With r2SCAN+rVV10, we obtain for Rb4SmTm3Se8 (R-3m) an energy offset between the first and second valence bands of 0.00 eV. Calculations on C17H20AlNS (P-1) with r2SCAN+rVV10 yield an energy offset between the first and second valence bands of 0.00 eV. Calculations on Ag2Zn4Ga (C2/m) with r2SCAN yield a formation energy of 0.0 eV per atom. With r2SCAN, we obtain for Y3Ag3Ga8 (Immm) a calculated bandgap energy of 0.0 eV. Calculations on ScRhAgAu (Pmmm) with r2SCAN yield a Fermi-level density of states of 0.13 per eV per atom. With r2SCAN, we obtain for ScFe4Ge6 (Fmm2) a maximum spin moment within an atomic sphere of 1.24 Bohr magnetons and a relative energy of the lowest-lying non-altermagnetic spin structure (lowest altermagnet taken as zero) of -2.0 meV per magnetic atom. With r2SCAN+rVV10, we obtain for Rb2NaTlP2 (Ibam) an energy offset between the first and second valence bands of 0.15 eV. With r2SCAN, we obtain for Zr5In4Al (P4/mmm) a zirconium 4d density of states at the Fermi energy per eV per zirconium atom of 0.90, an indium 5s density of states at the Fermi energy per eV per indium atom of 0.023, an indium 5p density of states at the Fermi energy per eV per indium atom of 0.17 and an aluminum 3p density of states at the Fermi energy per eV per aluminum atom of 0.19. With r2SCAN+SOC, we obtain for C9H11Br2NO5 (P-1) a SOC-induced valence-band spin splitting of 0.00 meV, a valence-band spin-splitting strength αv of 0.00 eV Å, a conduction band spin-splitting energy of 0.00 meV and a spin-splitting coefficient αCB of 0.00 eV Å. Calculations on La2Pt5Si (Imm2) with r2SCAN yield a K0 of 125 GPa. With r2SCAN+U, we obtain for K6Co2O7 (P2_1/c) a net magnetic moment μ of 0.0 μB per atom. Calculations on BiAuO2 (R-3m) with HSE06 yield a calculated minimum direct band gap of 2.92 eV, a calculated band gap with SOC of 1.09 eV and a calculated Eg^dir (with SOC) of 2.36 eV.